Q: What does transition-state theory on optB88-vdW//r2SCAN+rVV10 (no better than guessing on published processes) give for the initial uptake of MoCl5 after the inhibitor aniline (100 Pa; a layer with a one-molecule gap in each cell wherever it stays) on bare NiSi(010), in the setting Pnma, whose b is the shortest axis versus amorphous SiO2 with 4.1 OH per nm² (precursor pressure of 10 Pa) (remark: r2SCAN+rVV10 missed its lab check on sticking probabilities; first steps on ideal surfaces, not a film's selectivity; one patch of a glass that a learned potential made; the slab has a lower form; this approach missed its lab check on selectivity; uptake on NiSi(010) is rough; uptake on SiO2 may be too low)?
A: The lg of the uptake rate on NiSi(010) relative to that on SiO2, at 250 °C is 0.0, the lg of the uptake rate on NiSi(010) relative to that on SiO2, at 400 °C is 0.4 and the lg of the uptake rate on NiSi(010) relative to that on SiO2, at 550 °C is 1.0.